DFT results

* ferroelectric orthorhombic hafnia, interstitial W: G₀W₀@r²SCAN + r²SCAN relaxation energies (remark: a lower state may be missing; spin-orbit coupling matters here, and is left out; less sure for a partly filled d or f shell; an unsure finite-size correction; the host's gap may be too narrow; not converged with the cell's size; not checked against measurements) (6+/5+) level relative to the valence band maximum 1.52 eV
* free-standing 2H-WS₂ monolayer with an adsorbed K atom: r²SCAN+rVV10 (remark: a shallow level, mostly set by the cell's size; depends on the cell's size; such values missed their lab check) (1+/0) level relative to the valence band maximum 1.59 eV, (1+/0) level's depth below the conduction band minimum 0.38 eV, ε(+1/0) vs. vacuum -4.36 eV